formula & system & method & remark & result \\
\hline
BF₃ adsorbed on OH-terminated 4H-SiC(0001), with one OH on each top Si atom & molecular adsorbate, areal density 1.02 nm⁻² & r2SCAN+rVV10 & not checked against measurements; an idealized termination & adsorption energy (negative if bound) -0.56 eV \\
MoO(C₆H₆)* dissociation to Mo(C₆H₆)* + O* on O/Mo(110) with an initial coverage of 10.7 O atoms/nm² & lateral cell area: 1.12 nm² & rev-vdW-DF2 & this method missed its lab check on clean surfaces' barriers; the layer has a lower arrangement that the search missed; the barrier may be far too high, as the path may not begin at the reactant's lowest pose; the layer rearranges into a higher form than its reference, and a lower one may exist; only an estimate, as no saddle converged; it binds differently on the clean surface & TS energy shift, covered minus clean surface, gas-referenced 1.94 eV \\